Computed values

[PBE+D4] antifluorite Cu2Se (space group Fm-3m): single-crystal elastic constant C11 = 95.60 GPa, single-crystal elastic constant C12 = 97.73 GPa, single-crystal elastic constant C44 = 2.91 GPa
[DFT (PBEsol)] Sn3SSeTe (space group #156), at the lattice parameters of Pb3SSeTe: single-crystal elastic constant C11 = 66.54 GPa, single-crystal elastic constant C12 = 18.45 GPa, single-crystal elastic constant C13 = 15.98 GPa, single-crystal elastic constant C33 = 28.38 GPa, single-crystal elastic constant C44 = -33.35 GPa
[DFT (PBEsol)] Al (space group Im-3m) (remark: doubtful: the cell is unstable against strain in DFT): single-crystal elastic constant C11 = 49.53 GPa, single-crystal elastic constant C12 = 85.22 GPa, single-crystal elastic constant C44 = 44.23 GPa
[MACE-MPA-0+D3(BJ) (machine-learned potential)] Cu8O3S (space group #111) (remark: doubtful: it relaxed to a cell whose proportions differ from the given one's by over 8%): single-crystal elastic constant C11 = 91.38 GPa, single-crystal elastic constant C12 = 83.51 GPa, single-crystal elastic constant C13 = 97.51 GPa, single-crystal elastic constant C33 = 135.1 GPa, single-crystal elastic constant C44 = -14.49 GPa
[MACE-MPA-0 (machine-learned potential)] PtCuAl2 (space group #99): single-crystal elastic constant C11 = 117.6 GPa, single-crystal elastic constant C12 = 133.9 GPa, single-crystal elastic constant C13 = 94.25 GPa, single-crystal elastic constant C33 = 303.1 GPa, single-crystal elastic constant C44 = 67.16 GPa
[MACE-MPA-0 (machine-learned potential)] Ti3NiSi8 (space group #221): single-crystal elastic constant C11 = 83.80 GPa, single-crystal elastic constant C12 = 86.29 GPa, single-crystal elastic constant C44 = 22.67 GPa
[MACE-MPA-0 (machine-learned potential)] Au2NiSn (space group #225): single-crystal elastic constant C11 = 100.4 GPa, single-crystal elastic constant C12 = 124.5 GPa, single-crystal elastic constant C44 = 27.93 GPa
[EAM (force field)] CoAl5 (space group #167): single-crystal elastic constant C11 = 83.79 GPa, single-crystal elastic constant C12 = 105.3 GPa, single-crystal elastic constant C13 = 55.67 GPa, single-crystal elastic constant C33 = 139.0 GPa, single-crystal elastic constant C44 = -15.98 GPa
[DFT (PBEsol)] Na2TaNbO6 (space group #148) (remark: doubtful: the cell is unstable against strain in DFT): single-crystal elastic constant C11 = 253.3 GPa, single-crystal elastic constant C12 = 81.46 GPa, single-crystal elastic constant C13 = 85.13 GPa, single-crystal elastic constant C33 = 254.5 GPa, single-crystal elastic constant C44 = -17.29 GPa
[PET-OMAD-S (machine-learned potential)] Tl5Cl4I (space group #123): single-crystal elastic constant C11 = 27.46 GPa, single-crystal elastic constant C12 = 13.64 GPa, single-crystal elastic constant C13 = 14.69 GPa, single-crystal elastic constant C33 = 39.61 GPa, single-crystal elastic constant C44 = 4.88 GPa
[DFT (PBEsol)] Cu2S (dicopper sulfide) (space group #225) (remark: doubtful): single-crystal elastic constant C11 = 130.7 GPa, single-crystal elastic constant C12 = 103.8 GPa, Hill-averaged Poisson ratio = 0.399, polycrystalline longitudinal sound velocity = 4.756 km s⁻¹
[MACE-MPA-0 (machine-learned potential)] CsKO (space group #216): single-crystal elastic constant C11 = 66.76 GPa, single-crystal elastic constant C12 = 10.09 GPa, single-crystal elastic constant C44 = -4.65 GPa
[r2SCAN meta-GGA] InMgBiH6 (space group P3m1) (remark: doubtful: the cell is unstable against strain in DFT): single-crystal elastic constant C11 = 13.81 GPa, single-crystal elastic constant C12 = 19.13 GPa, single-crystal elastic constant C13 = 2.67 GPa, single-crystal elastic constant C33 = 14.71 GPa, single-crystal elastic constant C44 = 1.40 GPa
[GFN1-xTB (tight binding)] Pd (palladium): single-crystal elastic constant C11 = 149.6 GPa, single-crystal elastic constant C12 = 151.3 GPa, single-crystal elastic constant C44 = 17.18 GPa [lab value: C11 = 221 GPa (fcc, single crystal), C12 = 176.1 GPa (fcc, 0 K), C44 = 72 GPa (cubic, single crystal, 298 K, adiabatic)]
[SevenNet-0 (machine-learned potential)] ThGd (space group Pm-3m) (remark: not the ground state): single-crystal elastic constant C11 = 33.23 GPa, single-crystal elastic constant C12 = 45.75 GPa, single-crystal elastic constant C44 = 9.16 GPa
[MACE-MPA-0 (machine-learned potential)] Cd2PdIn (space group F-43m): single-crystal elastic constant C11 = 56.57 GPa, single-crystal elastic constant C12 = 75.18 GPa, single-crystal elastic constant C44 = 22.23 GPa